Simulation summary

crystal	space group	theory	result
Ti3Mo2Au	P4/mmm	r²SCAN	mean Bader charge (Ti) 1.19 e; mean Bader charge (Mo) -1.09 e; mean Bader charge (Au) -1.38 e
Ti6Zn5Al	Cmmm, #65	r²SCAN	shear modulus 35.3 GPa; Young's modulus 96.8 GPa; Poisson ratio 0.37; density 5.77 g/cm³; hydrostatic bulk modulus 124 GPa; universal anisotropy index 50
Li2Mg2NiRhIn2	P-4m2, #115	r²SCAN	plasma frequency 6.09 eV; rms Fermi velocity 7.52 ×10⁵ m/s; resistivity times mean free path 10.4 ×10⁻¹⁶ Ω m²; lowest plasma frequency 5.82 eV; highest plasma frequency 6.22 eV; resistivity times mean free path along best axis 9.83 ×10⁻¹⁶ Ω m²
HfZrNi4Ga2	P-6m2, #187	r²SCAN	interband ε2 (0.5 eV) 20; interband ε2 (0.75 eV) 31; interband ε2 (1 eV) 24; interband ε2 (1.25 eV) 18; interband ε2 (1.5 eV) 16; interband ε2 (2 eV) 11
Ti2WGa2	P4/mbm, #127	r²SCAN	states at the Fermi level 0.56 per eV per atom
V2I3Br3	Pm	r2SCAN+U+rVV10 shifted to the HSE06 gap	refractive index at 589 nm (at 14° from a) 2.52; refractive index at 589 nm (at 43° from c) 2.79; refractive index at 589 nm (along b) 2.86
LaSiP3	Pna2_1, #33	r2SCAN shifted to the HSE06 gap	refractive index at long wavelengths 3.25; electronic permittivity 10.6; refractive index at 589 nm 3.81; birefringence at long wavelengths 0.161; birefringence at 589 nm 0.336; onset of direct absorption at 1 per μm 1.50 eV
Ba2Au4Zn3In	P-4m2	r²SCAN	volume 24 Å³ per atom
Au2Zn5	C2/c, #15	r²SCAN	interband ε2 (3 eV) 10; interband ε2 (5 eV) 3.8
La3MgAg	Cmcm, #63	r²SCAN	net moment 0.1 μB per atom
CeIr3B2	P6/mmm, #191	r²SCAN	interband ε2 (0.5 eV) 28; interband ε2 (0.75 eV) 21; interband ε2 (1 eV) 29; interband ε2 (1.25 eV) 33; interband ε2 (1.5 eV) 30; interband ε2 (2 eV) 28
La2Pd3PtGa4	P-4m2, #115	r²SCAN	energy of formation -0.9 eV per atom